| Formula | Space group | System | Functional | Remark | Result |
|---|---|---|---|---|---|
| AlCu$_{3}$ | Pmmn | a < b setting | r²SCAN | not checked against measurements | bulk ballistic conductance per unit area along [100] at 300 K 1.05 ×10¹⁵ S/m² |
| AlMo$_{3}$ | Pm-3n | - | PBEsol on rescaled r²SCAN geometries | not checked against measurements | bulk ballistic conductance per unit area along [1-10] at 300 K 0.485 ×10¹⁵ S/m² |